Calculated properties

1. Ru(0001) precovered with 5.9 Cl/nm², with cyclo[CH₂CHCHCHCHCH] adsorbed, 1.02 nm² surface supercell: RPBE//rev-vdW-DF2 (remark: the same calculation in rev-vdW-DF2 missed its lab check on clean surfaces) formation energy w.r.t. CH₄(g) + H₂(g) 8.29 eV, adsorption energy difference from the bare surface (positive if weaker) 1.92 eV
2. SiH3SiH2SiH2 adsorbed on Ni-terminated δ-Ni2Si(100) (axes b < a < c) precovered with 22.9 Ni per nm², 1.05 nm² surface supercell: RPBE//rev-vdW-DF2 (remark: the same calculation in rev-vdW-DF2 missed its lab check on clean surfaces) formation energy w.r.t. SiH₄(g) + H₂(g) -1.77 eV